First-principles data

## Mg3CdZn4O8 (Pm)
GGA-PBE results
conduction-band effective mass: 0.22 mₑ

## monoclinic MgSiO3 (C2/m, no. 12), +4.5% biaxial strain in (001), no Poisson relaxation
GGA-PBEsol results
conduction-band effective mass: 0.42 mₑ

## orthorhombic HfSn3O8 (Pmmm, no. 47)
PW91 results
conduction-band effective mass: 0.23 mₑ

## cubic CaTiO3 (Pm-3m, no. 221)
r²SCAN results
conduction-band effective mass: 0.60 mₑ

## cubic K2SnCl6 (Fm-3m, no. 225), under an applied pressure of 1 GPa
RPBE results
conduction-band effective mass: 0.44 mₑ

## trigonal Sr3In3Si2TaO14 (P321, no. 150)
GGA-PBEsol results
conduction-band effective mass: 0.46 mₑ

## rhombohedral ZrSi5N8 (R-3m, no. 166)
GFN1-xTB (tight binding) results
remark: doubtful
conduction-band effective mass: 2.59 mₑ

## rhombohedral Ga2TeSe (R3m, no. 160)
r²SCAN results
conduction-band effective mass: 0.12 mₑ

## WMoSe4, free-standing 2D crystal
GGA-PBEsol results
remark: doubtful
conduction-band effective mass: 0.50 mₑ

## Bi2FeAlO6 (Pmm2), +2% biaxial strain in the (001) plane, other dimensions held
LDA results
remark: not the ground state; doubtful
conduction-band effective mass: 2.31 mₑ

## orthorhombic Zn4SSe2Te (Pmm2, no. 25), -2% [100] uniaxial strain
GGA-PBEsol results
conduction-band effective mass: 0.11 mₑ

## rhombohedral CdZrN2 (R-3m, no. 166)
WC results
conduction-band effective mass: 0.80 mₑ

## tetragonal SnSiO4 (I41md, no. 109)
GGA-PBEsol results
conduction-band effective mass: 0.28 mₑ

## orthorhombic BePbF4 (Pnma, no. 62)
LDA results
conduction-band effective mass: 0.79 mₑ

## cubic CaHF (F-43m, no. 216)
LDA results
remark: doubtful
conduction-band effective mass: 2.03 mₑ

## monoclinic Sc4Se3Te3 (P2/m, no. 10)
LDA results
remark: doubtful: the gap is so narrow that the bands may be inverted
conduction-band effective mass: 0.37 mₑ

## monoclinic MgGeN2 (P21/c, no. 14), +2% biaxial strain in (010), no Poisson relaxation
RPBE results
conduction-band effective mass: 0.22 mₑ

## rhombohedral CuNbO3 (R-3, no. 148)
r²SCAN results
conduction-band effective mass: 2.50 mₑ

## trigonal InGaAlN3 (P3m1, no. 156)
GGA-PBEsol results
conduction-band effective mass: 0.13 mₑ

## Mg2GeSiO6 (Cc), +3.6% uniaxial strain along [010], other dimensions held
r²SCAN results
conduction-band effective mass: 0.46 mₑ

## tetragonal GeSc2S4 (I-4m2, no. 119)
GGA-PBEsol results
remark: doubtful: the gap is so narrow that the bands may be inverted
conduction-band effective mass: 0.43 mₑ

## monoclinic WO3 (P21/c), -1.6% uniaxial strain along [001]
revTPSS results
remark: doubtful: the cells may differ in a second way, such as a distortion that only some of them made, so their differences needn't come from the stated change
conduction-band effective mass: 0.39 mₑ
lab value: unstrained WO3 (P21/c): electron mass 0.9 m_e (298 K, approximate value)

## Cu3NbSe3S (R3m), +1% biaxial strain in the (11-20) plane
RPBE results
remark: doubtful
conduction-band effective mass: 1.10 mₑ

## Ba3ZrHf2O9 (P4/mmm)
GGA-PBE results
conduction-band effective mass: 0.50 mₑ

## thortveitite-type In2Ge2O7 (C2/m), -2.4% uniaxial strain along [001]
PBE+D3 results
conduction-band effective mass: 0.24 mₑ

## anatase TiO2 (I41/amd), +1% biaxial strain in the (110) plane, other dimensions held
GGA-PBEsol results
conduction-band effective mass: 0.58 mₑ
lab value: unstrained TiO2 (anatase, I41/amd): electron mass 1 m_e (approximate)

## Ga2Al3Sb5 (Imm2)
LDA results
remark: doubtful: the result may owe much to the strain of another method's geometry
conduction-band effective mass: 0.05 mₑ

## CrMoO6, free-standing 2D crystal, in-plane strain: +0.5%, biaxial
r²SCAN results
conduction-band effective mass: 1.08 mₑ

## orthorhombic Sr2BiTaO6 (Pmm2, no. 25), under an applied pressure of 4 GPa
GGA-PBEsol results
remark: doubtful
conduction-band effective mass: 1.36 mₑ

## monoclinic LuYTa2O8 (P2, no. 3)
GGA-PBE results
conduction-band effective mass: 2.09 mₑ

## cubic Cu2Se (Pn-3m, no. 224)
WC results
conduction-band effective mass: 0.32 mₑ

## monoclinic LuNbP2I2 (Pm, no. 6), (100) plane strained biaxially by +4.5%
LDA results
conduction-band effective mass: 1.06 mₑ